Calculated properties

compound & case & theory & effective coordination of Te atoms & mean bond length at Te sites [angstrom] & effective coordination of Hf atoms & mean bond length at Hf sites [angstrom] & effective coordination of Zr atoms & mean bond length at Zr sites [angstrom] \\
\hline
tellurium-doped Hf$_{0.5}$Zr$_{0.5}$O$_{2}$ in the polar Pca2_1 phase, Te on 12.5% of cation sites & stress-free, Hf$_{14}$Zr$_{14}$Te$_{4}$O$_{64}$ SQS supercell, one configuration & r2SCAN+rVV10 & 4.6 & 2.066 & 6.8 & 2.137 & 6.7 & 2.149 \\